Simulation summary

GeS (P2_1/m, No. 11) by DFT-LDA (remark: doubtful: it relaxed to a cell whose proportions differ from the given one's by over 8%) => enthalpy of formation -0.36 eV per atom [observed: GeS (Pnma): formation enthalpy = -69 kJ/mol (298 K)]
Au8Ag (I4/mmm, No. 139) by vdW-DF3-opt2 => calculated VBM–CBM gap 0.00 eV
Ca2CuF8 (C2/m, No. 12) by GAM => largest single-site spin moment (m_max) 0.495 Bohr magnetons
La2OsRu2Ni (C2/m, No. 12) by MACE-MPA-0 (machine-learned potential) => lowest zone-centre optic mode frequency (negative when imaginary) 54.39 cm-1